First-principles data

| Formula | Symmetry | Method | Average volume per atom [Å3/atom] |
|---|---|---|---|
| orthorhombic La4Ga3Si | Pmm2 | r2SCAN | 28 |